Simulation summary

r²SCAN on HSE06 geometries gives F on O's site next to La on Hf's site in HfO2 (Pca21) (charge -1, spin 1/2, on the O site with 3 Hf at a mean 2.10 Å, about C1 symmetry, nucleus: Hf with 7 O at 2.06 to 2.22 Å, 3.36 Å from the atom with the most spin) (remark: hardly checked against measurements for such a metal; this charge is never the stable one; the electron may be partly the host's own; the orbital term is left out, and may be large; the isotropic part lacks core polarization) an isotropic hyperfine coupling constant of ¹⁷⁷Hf of 26.0 MHz and a ¹⁷⁷Hf anisotropic hyperfine parameter b (A∥ = a + 2b) of -0.87 MHz.